At the r2SCAN on r2SCAN+rVV10 geometries level, the reaction Si-N + HBr → Si-Br + H-N of one molecule with one Si-N bond in hydrogenated amorphous silicon nitride (SiN:H) with 20% H (modelled as Si44N62H26) (at one 1.74 Å bond picked for a low transition state, with the attacked Si bonded to 4 N, and the leaving N to 1 H and 2 Si at angles of 115° and 124° to the bond) (remark: the same calculation in r2SCAN+rVV10 missed its lab check on reaction energies; the glass is a bond-switching model; the molecule falls apart with no barrier; the attacked bond doesn't fully break; includes a lasting rearrangement of the glass) shows a reaction energy relative to the gas-phase molecule and the pristine glass (negative = exothermic) of -0.14 eV.
At the harmonic transition-state theory on rev-vdW-DF2 level, the CHCHCHCCHO* + O* → CCHCHCCHO* + OH* step on the (111) surface of Ir (remark: this method missed its lab check on barriers) shows a log10 of the forward rate constant in s⁻¹ at 200 °C, per site at unit coverages of -0.9, a log10 of the forward rate constant in s⁻¹ at 300 °C, per site at unit coverages of 1.6, a log10 of the forward rate constant in s⁻¹ at 400 °C, per site at unit coverages of 3.3 and a log10 kb (s⁻¹ per site, unit coverages) at 300 °C of 3.2.
According to scalar-relativistic r2SCAN, a pair of neutral Te and Xe atoms in vacuum (unrestricted formalism, lowest electronic state obtained) (remark: spin-contaminated, so the true ground state's may differ) has an excess of α over β electrons at an interatomic distance of 0.4 Å of 0.00, an excess of α over β electrons at an interatomic distance of 0.6 Å of 0.00 and an excess of α over β electrons at an interatomic distance of 0.9 Å of 0.00.
According to r2SCAN ΔSCF on HSE06 geometries, a Si atom (bonded to 4 Si at 2.35 to 2.36 Å; 7.2 Å into the Si from the Si/SiO2 interface at the channel's lower face) in a stack of Si(001)/SiO2/HfO2 structure with lanthanum incorporated in the gate dielectric (remark: atoms' shifts narrowly missed their lab check; one small model of the interface; the frozen core made Si's shifts 12% too large in test molecules) has a Si 2p CLS vs. mean BE inside the Si of -0.01 eV.
According to r2SCAN, an In atom (bonded to 5 O; 3.75 Å from the defect) at an O vacancy (charge 0; the missing O was bonded to 2 Ga and 1 Zn; nearest metals Zn at 1.4 Å, Ga at 1.7 Å, Ga at 2.8 Å, Ga at 3.6 Å and In at 3.7 Å) in InGaZnO4 (amorphous, low density, 5.24 g/cm³) (remark: such values missed their lab check, which had only other elements; a learned potential made the glass) has a ¹¹⁵In nuclear quadrupole coupling constant (C_Q) of 222 MHz and an EFG asymmetry parameter η of 0.40.
According to r2SCAN, Co dissolved in hexagonal Ti5Si3 [P63/mcm] (rich limits from the elemental reference phases or the onset of spontaneous vacancy formation, neglecting secondary compound phases) (remark: not checked against measurements) has an equilibrium Ea for interstitial diffusion from the ground-state site, Ti-rich of 1.17 eV and an equilibrium Ea for interstitial diffusion from the ground-state site, Si-rich of 1.54 eV.
According to LC-ωPBE + transition-state theory with a kT/h prefactor, a Ge dangling bond bonded to two Si atoms and one Ge atom near the interface between SiO2 and fully relaxed Si0.5Ge0.5(001) (0.5 Å into the Si0.5Ge0.5 from interface 2, total charge 0, reaction: Ge• + H2 → Ge-H + H) (remark: one path at one site in one model; the released atom ends up bonded, not free; the same calculation in HSE06 missed its lab check) has a log10 of the zero-point-energy-corrected forward reaction frequency in Hz (s⁻¹) at 125 °C of -3.3 and a log10 of the zero-point-energy-corrected forward reaction frequency in Hz (s⁻¹) at 400 °C of 3.6.
According to harmonic transition-state theory on r2SCAN+rVV10//rev-vdW-DF2, the reaction Al(CH3)2Cl* → Al(CH3)Cl* + CH3* on Al-terminated θ-CuAl2(001) precovered with 15.7 Al per nm² (1.46 nm² of surface per periodic cell) (remark: the same calculation in rev-vdW-DF2 missed its lab check on clean surfaces' barriers; may be too fast, as any rise to the separated fragments isn't counted) has a log10 of the forward rate constant in s⁻¹ at 200 °C of 11.1, a log10 of the forward rate constant in s⁻¹ at 300 °C of 11.3, a log10 of the forward rate constant in s⁻¹ at 400 °C of 11.5 and a log10 of the reactive sticking probability at 300 °C of 0.0.
According to rev-vdW-DF2, the reaction AlH(acac)* → AlH* + acac* on Al-terminated RuAl(100) (acac: acetylacetonate) (remark: this method missed its lab check; an earlier saddle may be higher; the saddle is mainly another motion than the bond's breaking) has an activation energy (Ea) relative to the adsorbed reactant state of 1.62 eV.
According to PBEsol on rescaled r2SCAN geometries, interstitial F in Mo3Si [Pm-3n] (most stable site, F taken from F2 gas) (remark: not checked against measurements) has a dissolution energy neglecting zero-point vibrations of 2.14 eV and an E_sol incl. r2SCAN ZPE of 2.18 eV.
According to rev-vdW-DF2, surface-bound SiH3SiH2 on (210)-oriented HfSi (silicon termination, axial lengths b < c < a) has a Bader charge on the adsorbate (net) of -0.79 e, a ΔΦ upon adsorption (1 adsorbate per 1.07 nm²) of 0.14 eV and a highest unscaled harmonic adsorbate frequency ω_max of 2119 cm⁻¹.
According to r2SCAN+rVV10, a free-standing (110) film of 7 cation layers cut from tetragonal (P42/nmc) HfO2 (indexed on a 3.6 × 3.6 × 5.2 Å cell, bare, held to its symmetry) (remark: not checked against measurements; keeps its phase only while its symmetry is held; the k-mesh can miss a band edge) has an average ionization potential of the two surfaces of 7.52 eV, an electron affinity referenced to the mean vacuum level of the two surfaces of 3.57 eV and a calculated band gap (counting any surface states) of 4.0 eV.
According to transition-state theory on r2SCAN+rVV10, the reaction [C8H17S]* + HfCl4 → Cl* + [C8H17S]HfCl3 at a full inhibitor layer of 1-octanethiol (bound by OctSH → C8H17S* + ½ H2; 6.1 per nm²), less one molecule per cell, on bare Cu(111) surface (10 Pa gas pressure, 1.48 nm² cell) (remark: not checked against measurements; from a constrained structure, not a true saddle; the products lie above the transition state; the separated products may be too high; the top may be a constrained point on the way into the layer; with estimated vibrations) has a log10 of net reaction events per site per second at 150 °C, disregarding competing reactions of -11.3, a log10 of net reaction events per site per second at 250 °C, disregarding competing reactions of -9.3 and a log10 of net reaction events per site per second at 350 °C, disregarding competing reactions of -7.9.
According to RPBE//rev-vdW-DF2, MoI adsorbed on the Mo(110) surface precovered with 10.7 × 10^14 N atoms/cm² (1.12 nm² of surface per periodic cell) (remark: the same calculation in rev-vdW-DF2 missed its lab check on clean surfaces; the layer rearranges into a lower form than its reference) has an energy of formation from Mo(s), HI(g) and H2(g) of -1.91 eV.
According to B2GP-PLYP-D3(BJ)//ωB97X-D3(BJ), the gas-phase dissociative electron attachment e⁻ + n-C3F7OCH3 → CH3OCF2CFCF3 + F⁻ (parent molecule: heptafluoropropyl methyl ether) (remark: not checked against measurements) has a thermodynamic energy threshold E_thr at 0 K of 1.54 eV.
According to LDA on r2SCAN+rVV10 geometries, an M-phase (P21/c) ZrO2 (100) film with 6 layers of metal ions and vacuum on both sides (28 Å² surface cell, 1 H2O added to each of the top and bottom faces) (remark: not checked against measurements; sensitive to the arrangement of H) has a size of the vacuum-level shift from one face to the other of 0.00 eV.
According to r2SCAN + transition-state theory with a kT/h prefactor, a three-Ga-backed N dangling-bond trap near the Al2O3-on-GaN(0001) interface (1.0 Å into the GaN from interface 2, the N face, (000-1), of GaN against Al2O3, total charge +1, reaction: among the atoms of N-H + H on an anion, a step that breaks N-H, O-H, Al-O, Al-O and Al-O and forms N-H, O-Al and O-H) (remark: one path at one site in one model; a more direct path may be much lower; more than one step, with one saddle converged; the reactants have a lower arrangement; not checked against measurements) has a log10 of the zero-point-energy-corrected forward reaction frequency in Hz (s⁻¹) at 125 °C of 4.9 and a log10 of the zero-point-energy-corrected forward reaction frequency in Hz (s⁻¹) at 400 °C of 8.4.
At the PBE0-D3(BJ)/SMD//B3LYP-D4 level, hydrolysis of the Si–O bond in the SiO2 cluster model Si(OSiH3)2(OH)-OSiH3 by H2O in aqueous solution (associative pathway in pure water, 3 extra explicit H2O) (remark: this method missed its lab check; in ωB97M-V/SMD it lies below a neighboring minimum, so is no barrier from that side) shows a Gibbs energy ΔG of transition state 2 (transfer of hydrogen) relative to the infinitely separated reactants at 25 °C of 74.3 kJ/mol and a Gibbs energy ΔG of transition state 3 (hydrogen transfer step) with respect to infinitely separated reactants at 25 °C of 70.1 kJ/mol.
According to r2SCAN, interstitial fluorine in cubic W [Im-3m] (energetically preferred site, F with 4 neighboring W, referenced to F2 gas) (remark: not checked against measurements) has a dissolution energy neglecting zero-point vibrations of 2.87 eV and a zero-point-corrected energy of solution ΔE_sol of 2.94 eV.
At the harmonic transition-state theory on RPBE//rev-vdW-DF2 level, the reaction CH3NH* → CH2NH* + H* on Si-terminated tetragonal WSi2(112) shows a log10 of the forward rate constant in s⁻¹ at 200 °C of -1.8, a log10 of the forward rate constant in s⁻¹ at 300 °C of 0.6, a log10 of the forward rate constant in s⁻¹ at 400 °C of 2.2 and a log10 kb (s⁻¹ per site, unit coverages) at 300 °C of 4.6.
According to r2SCAN, an In atom (neighbours O at 2.09, 2.12, 2.15, 2.23 and 2.34 Å; H at 1.86 Å; nearest metal In at 3.19 Å; 1.86 Å from the defect) at interstitial H (charge -1; as H on metal; nearest metals In at 1.9 Å, In at 2.2 Å, In at 2.5 Å, In at 3.4 Å and In at 3.6 Å) in amorphous In-Ga-Zn oxide (In:Ga:Zn = 10:1:1) (remark: such values missed their lab check, which had only other elements; a learned potential made the glass; usually not the lowest form at this charge; includes a lasting rearrangement of the glass) has a ¹¹⁵In nuclear quadrupole coupling constant (C_Q) of -195 MHz and an EFG asymmetry parameter η of 0.75.
At the r2SCAN on r2SCAN+rVV10 geometries level, an unsupported 6-cation-layer HfO2 (101) slab cleaved from the tetragonal P42/nmc phase (planes indexed in a 3.6 Å × 3.6 Å × 5.2 Å cell, no surface passivation, 1 substitutional Be (Hf site, top cation layer) and 1 vacant O site per 45 Å² cell) (remark: not checked against measurements; the doped film is only metastable) shows a solution energy (taking up wurtzite BeO and giving off monoclinic HfO2) of 0.859 eV per Be and a ΔE_vac(doped) − ΔE_vac(undoped) with ΔE_vac taken as dopant-side face minus far face of 0.08 eV.
According to RPBE//rev-vdW-DF2, dissociation of adsorbed CH2CCH into adsorbed CHCCH and an adsorbed H atom on Si-terminated PtSi(011) (axes b < a < c) (remark: not checked against measurements) has a ΔE_rxn (species adsorbed separately) of -0.38 eV.
According to r2SCAN, a Zn atom (bonded to 4 O; 3.57 Å from the defect) at an O vacancy holding one H (charge +1; as H on metal; the missing O was bonded to 1 In, 1 Ga and 2 Zn; nearest metals Ga at 1.9 Å, Zn at 2.0 Å, Zn at 2.4 Å, In at 2.8 Å and Zn at 3.6 Å) in amorphous InGaZnO_x (In/Ga/Zn molar ratio 1/3/6) (remark: such values missed their lab check; a learned potential made the glass) has a ⁶⁷Zn NQCC (C_Q) of 17.8 MHz and an EFG asymmetry parameter η of 0.27.
At the CCSD(T)//ωB97X-D3(BJ) level, the gas-phase dissociative electron attachment e⁻ + Pd(allyl)(NH2) → Pd(NH2)⁻ + allyl (remark: not checked against measurements) shows a thermodynamic energy threshold E_thr at 0 K of 1.66 eV.
According to HSE06 on r2SCAN geometries, an In atom (bonded to 5 O; 2.66 Å from the defect) at interstitial H (charge -1; as a hydroxyl; nearest metals Zn at 2.5 Å, In at 2.7 Å, In at 2.8 Å, Ga at 2.9 Å and Zn at 2.9 Å) in amorphous InGaZnO_x (In/Ga/Zn molar ratio 2/2/1) (remark: such values missed their lab check, which had only other elements; a learned potential made the glass; it may ionize in a larger cell; metals trap two of the electrons, and in HSE06 such forms are almost never as stable as charge +1; includes a lasting rearrangement of the glass) has a ¹¹⁵In nuclear quadrupole coupling constant (C_Q) of -169 MHz.
At the r2SCAN level, GaAs (F-43m) with 6.25% of the As atoms replaced by Si (1.4×10²¹ cm⁻³) (regularly spaced neutral dopants, constrained to the pristine r2SCAN cell, no SO coupling) (remark: not checked against measurements) shows a host-core-aligned shift of the valence band maximum (VBM) with doping of 0.172 eV, a Bloch spectral weight of the VB edge of 95 %, a Si share of the VB edge of 5.9 %, an energy shift of the bottom of the conduction band on doping, with the cores of the host atoms lined up of 0.193 eV, a spectral weight retained by the conduction band edge of 96 % and a Si character at the bottom of the conduction band of 2.0 %.
According to transition-state theory on optB88-vdW//r2SCAN+rVV10, bis(ethylbenzene)molybdenum adsorbed on a full inhibitor layer of trimethoxy(propyl)silane (bound by Si(nPr)(OMe)3 + H* → SiC5H13O2* + CH4O; 2.8 per nm²), less one molecule per cell, on amorphous SiO2 film surface with an areal OH density of 4.1/nm² (cell footprint 1.45 nm²) (remark: not checked against measurements; one patch of a glass that a learned potential made; the slab has a lower form; with estimated vibrations) has an Arrhenius desorption activation energy of the intact molecule at 250 °C of 1.10 eV, a common logarithm of k_des in s⁻¹ for the molecularly adsorbed species leaving intact at 150 °C of 5.3, a common logarithm of k_des in s⁻¹ for the molecularly adsorbed species leaving intact at 250 °C of 7.8 and a common logarithm of k_des in s⁻¹ for the molecularly adsorbed species leaving intact at 350 °C of 9.5.
At the PBE0-D3(BJ)//ωB97X-D3(BJ) level, the gas-phase dissociation Ni(OH)(acac) → Ni(OH) + acac (acac: acetylacetonato) (remark: not checked against measurements) shows a ΔE_diss(0 K) of 4.19 eV.
According to PBE0-D3(BJ)//ωB97X-D3(BJ), HfCl4⁻ formation through loss of neutral PH3 in DEA to gaseous HfCl4(PH3) (remark: not checked against measurements) has a thermodynamic energy threshold E_thr at 0 K of -0.67 eV.
At the r2SCAN-D4/SMD//B3LYP-D4 level, the aqueous cleavage of the Si-O bond of Si(OH)3-OH by H2O2 (keeping its O-O bond) (plus 3 explicit H2O, etchant conc. 1 M, proceeding associatively) (remark: this method missed its lab check; in ωB97M-V/SMD it lies below a neighboring minimum, so is no barrier from that side) shows a free energy of TS1 (Si–O formation with H transfer) relative to the isolated reactants at 25 °C of 58.0 kJ/mol and a Gibbs energy ΔG of transition state 2 (transfer of hydrogen) relative to the infinitely separated reactants at 25 °C of 55.2 kJ/mol.
At the HSE06+rVV10 on r2SCAN+rVV10 geometries level, one Sr atom on free-standing nanoporous graphene with a H-terminated one-ring pore (6 C atoms removed, 6 rim atoms each bonded to one H) (remark: the same calculation in r2SCAN+rVV10 missed its lab check) shows a −ΔE_ads at the most stable site, relative to the free atom of 1.00 eV, an ETS (through-sheet penetration, free atom = 0) of 0.95 eV, an energy of the lowest-energy site referenced to the adatom on the pristine sheet of 0.02 eV and a ΔETS for passing through the sheet (ref. adatom on pristine sheet) of 1.96 eV.